PET-MAD-S 1.6 (machine-learned potential) predicts that CaSnPb3S5 (Imm2) (remark: doubtful: the cell and its end members may not have kept one structure) has an energy of mixing from CaPb4S5 and CaSn4S5 in the Immm structure of 4.388 meV/atom.